La2Mg4CuAg (Amm2) by r²SCAN => EFG tensor eigenvalue Vzz for Cu 5.94 ×10²¹ V/m², EFG asymmetry parameter η at the Cu site 0.07, magnitude of CQ(Cu) 31.6 MHz, highest NQR transition frequency for Cu 15.8 MHz, EFG tensor eigenvalue Vzz for Ag 13.3 ×10²¹ V/m², EFG asymmetry parameter η at the Ag site 0.10
Ag2PO4 (P21/m) by r²SCAN => atomic volume 15.1 Å3/atom
TiIrO4 (Pc) by HSE06 => computed energy gap 1.04 eV
Y2W2Si2C (C2/m) by r²SCAN => σ_abs/V for a small spherical nanoparticle in water at λ = 400–700 nm 14 μm²/μm³, σ_abs/V for a small spherical nanoparticle in water at λ = 700–1350 nm 5.4 μm²/μm³
Zr2NiZn6 (P-3m1) by r²SCAN => ρλ product along the least favorable axis 20.8 ×10⁻¹⁶ Ω m²
Mg5Pd4In (P4/mmm) by r²SCAN => average interband contribution to Im(ε) in the 800–2500 nm range 36
LaCu4P3 (P4/nmm) by r²SCAN => R(450 nm) 53 %, R(550 nm) 51 %, R(633 nm) 48 %, R(650 nm) 48 %
NdCu4Al8 (I4/mmm) by r²SCAN => ρλ product along the least favorable axis 19.0 ×10⁻¹⁶ Ω m²
Ti2SnN (R3m) by r²SCAN => electronic density of states N(EF) with SO coupling 0.54 per eV per atom
Ca3In2Ga2 (C2/m) by r²SCAN (remark: metallic, and in good metals electrons carry most of the heat) => Pugh's ratio B/G 1.52, longitudinal sound velocity 4.32 km/s, speed of sound (transverse waves) 2.56 km/s, average sound velocity 2.83 km/s, θ_Debye 280 K, κL,min 0.58 W/m-K
Y5Ga2 (C2/c) by r²SCAN => 46 component of the elastic stiffness tensor in Voigt notation 6.0 GPa
BaSrCa2Pt (P4/mmm) by r²SCAN => ε′(633 nm) -4.5, imaginary part of the dielectric function at 633 nm 9.8
Ba2Ag4Zn3Al (P-4m2) by r²SCAN => plasma frequency ωp 3.93 eV, vF,rms 5.37 ×10⁵ m/s, λ × ρ0 18.6 ×10⁻¹⁶ Ω m², lowest Drude plasma frequency 3.36 eV, largest principal plasma frequency 4.19 eV, ρ × λ (best axis) 16.1 ×10⁻¹⁶ Ω m²
MoCrRh6 (P4/mmm) by r²SCAN => m(Mo) 0.16 μB, m(Cr) 2.87 μB
AgRhIrO6 (P-31c) by r²SCAN => density of states at the Fermi energy 0.58 per eV per atom
Ba2ScPt4Sn3 (P-4m2) by r²SCAN => ε′(633 nm) -2.7, imaginary part of the dielectric function at 633 nm 10